Computed values

rhombohedral CdCrSe2 (11-20) in R3m, 4.2 Å film by WC => ionization potential 4.19 eV